Calculated properties

formula & case & functional & remark & ground-state Bader charge of Hf [e] & net Bader charge of the core-ionized hafnium atom, core-hole charge included [e] \\
\hline
HfO2 (amorphous, 6.7 surface OH per nm²) & surface Hf atom (bonded to 6 O, and to F of the adsorbate; 3.3 Å below the adsorbate-free surface's top heavy atom) beside intact adsorbed BF3, adsorbed at an areal density of 0.84/nm² & r2SCAN on r2SCAN+rVV10 geometries & one small patch, and a learned potential made the glass; a bond of the surface opens & 2.64 & 2.78 \\